We ran DFT (PBEsol) on monoclinic Na₂CaHfTe₄ (P2/m) (+1% biaxial strain in the (010) plane) (remark: doubtful: the gap is so narrow that the bands may be crossed or inverted) and found that its computed band gap is 0.1 eV.
We ran DFT (PBEsol) on cubic VNi₂Al (Fm3̄m) and found that its density of states within about 0.2 eV of the Fermi level is 0.959 states/eV per atom, its mean Fermi velocity is 2.304 10⁵ m/s, its shear modulus (Hill average) is 61.14 GPa, its Young's modulus (Hill average) is 166.4 GPa, its elastic constant C11 is 227.4 GPa and its elastic constant C12 is 185.4 GPa.
We ran DFT (PBEsol) on cubic LaCu₃O₄ (Pm3̄n) and found that its lowest optical phonon at the zone centre (negative if imaginary) is 123.9 cm⁻¹.
We ran PET-OMat-S (machine-learned potential) on tetragonal La₅TlSe₄ (I4/m) and found that its energy of formation is -1.7 eV per atom.
When wurtzite SiC (started as wurtzite) is calculated with DFT (PBEsol), the computed band gap is 2.1 eV. Experimentally, SiC (P63mc) has a band gap of 3.2 eV (2H).
We ran DFT (PBEsol) on tetragonal Fe₅GaSi₂ (I4/mmm) and found that its energy of formation is -0.4 eV per atom.
When orthorhombic Fe₂B₃ (Cmcm) is calculated with DFT (r2SCAN), the net moment is 0.8 μB per atom.
When Al2TeS4 (C2/m) (on the lattice of In2TeS4) is calculated with rev-vdW-DF2, the bulk modulus is 10 GPa.
When tetragonal K₅AgO₂Se (P4/mmm) (-1% uniaxial strain along [001]) is calculated with DFT (PBEsol), the computed smallest direct gap is 1.708 eV.
We ran hybrid DFT (HSE06) on tetragonal Sr₂Sc₂O₅ (P4/mmm) (-2.25% biaxial strain in the (100) plane) and found that its computed smallest direct gap is 3.602 eV, its energy relative to the unstrained cell is 5.478 meV/atom and its mean in-plane stress, positive in tension is -3.100 GPa.
We ran PET-MAD-S 1.6+D3(BJ) (machine-learned potential) on monoclinic C₂₂H₁₄N₂ (P2₁/c) (at 6 GPa) (remark: without LO-TO splitting) and found that its top optical phonon is 3561 cm⁻¹.
When cubic PdTe (Fm3̄m) is calculated with rSCAN, the energy of formation is -0.3 eV per atom. In experiments on PdTe (P63/mmc), the formation enthalpy is -9 kcal/mol, or -0.195 eV/atom (298 K).
We ran DFT (r2SCAN) on monoclinic GaAlN₂ (Cm) (+0.75% biaxial strain in the (100) plane) and found that its hole mass (harmonic mean over directions) is 0.571 m_e, its energy relative to the unstrained cell is 1.680 meV/atom and its mean in-plane stress, positive in tension is 3.447 GPa.
When SbTeSe3 (P21/m) is calculated with DFT (r2SCAN), the reflectance at 589 nm is 37.71 %, the refractive index at 589 nm is 2.537, the extinction coefficient at 589 nm is 1.945, the refractive index at 193 nm is 1.263 and the extinction coefficient at 193 nm is 1.566.
When tetragonal Ag₈Pb (I4/mmm) is calculated with r2SCAN+rVV10, the volume is 18 Å³ per atom.
When trigonal Hf₂PdNi₃Al₂ (P3m1) is calculated with BEEF-vdW, the density of states within about 0.2 eV of the Fermi level is 0.606 states/eV per atom.